First-principles data

According to HSE06 on r²SCAN geometries, 4H-SiC (P63mc) with a substitutional Ti concentration of 1.3×10²¹/cm³ (2.78% of Si lattice sites) (charge-neutral periodic doping, quasicubic site bonded to 4 carbon atoms, cell fixed to the undoped r2SCAN lattice, dopant site symmetry 3m, no spin-orbit interaction) (remark: not checked against measurements; another form is close in energy, and other methods may prefer it; other states lie between the host-like edges) has a calculated E_LUMO − E_HOMO of the doped cell over the sampled k-points of 3.035 eV. According to HSE06 on r²SCAN geometries, 4H-SiC (P63mc) doped with 7.6×10²⁰ cm⁻³ Ti (1.56% of the C sublattice) (periodically repeated neutral dopants, k site coordinated by 4 Si, r2SCAN lattice constants of the pristine host, site symmetry m, no SOC) (remark: not checked against measurements; other states lie between the host-like edges) has a calculated E_LUMO − E_HOMO of the doped cell over the sampled k-points of 1.305 eV. According to HSE06 on r²SCAN geometries, MgZnO2 (Pmc21) with 12.5% of the Mg sites occupied by Sb (2.6×10²¹ cm⁻³) (ordered alloy, periodic neutral dopants, undoped r2SCAN lattice parameters, site sym. m, w/o SOC) (remark: not checked against measurements; the host is distorted throughout the cell; another form is close in energy, and other methods may prefer it) has a calculated E_LUMO − E_HOMO of the doped cell over the sampled k-points of 1.016 eV.